First-principles data

At the DFT (PBEsol) level, a sheet of ZrSnS4 (space group P2/m) (2 layers) shows an ionisation energy of 6.6 eV.
At the DFT (PBE) level, the (11-20) surface of CuPt-ordered Ga2PAs (space group R3m) (5.9 Å film) shows an ionisation energy of 5.2 eV.
According to revPBE, SnSi2Ge3 (11-20) (space group P3m1) (4.1 Å film, hydrogen-capped) has an ionisation energy of 4.9 eV.
At the revPBE level, B3As2Sb (100) (space group Imm2) (3.5 Å film) shows an ionisation energy of 5.1 eV.
According to HSE06@PBE, the (11-20) surface of In3P2As (space group P3m1) (8.3 Å film) has an ionisation energy of 5.5 eV.
According to DFT (PBEsol), the (100) face of hafnium orthosilicate (HfSiO4) (space group Pmn21) (7.5 Å film) has an ionisation energy of 6.2 eV.
At the DFT (PBE) level, a two-dimensional (2D) nanosheet of AlPN2 shows an ionisation energy of 6.0 eV.
At the HSE06@PBE level, the (0001) surface of β-Ge3N4 (space group P63/m) (6.2 Å film) shows an ionisation energy of 7.0 eV.